| compound | space group | functional | remark | ΔEf [eV/atom] |
|---|---|---|---|---|
| LaAu₂ | Imma | r2SCAN+D3(BJ)+SOC | doubtful: it includes the strain energy of another functional's geometry | -0.88 |
| BaLaCuS₃ | Cmcm | WC | doubtful: it includes the strain energy of another functional's geometry | -1.85 |
| HfSe4 | P4/mcc | optB88-vdW | - | -0.79 |
| Cu₂Au₂In₅Sn₃ | Fmm2 | MACE-MPA-0 (machine-learned potential) | - | -0.10 |
| MgLaIrGe₂ | I4̄m2 | SevenNet-0 (machine-learned potential) | - | -0.72 |
| ordered GeTe₀.₇₅Se₀.₂₅ | R3̄m | SCAN+rVV10 | doubtful: it includes the strain energy of another functional's geometry | -0.05 |
| Ba2Sb3AsP2 | P1 | PET-OMAD-S (machine-learned potential) | - | -0.53 |
| Ca₂YAgSe₄ | P2/m | LDA | - | -1.61 |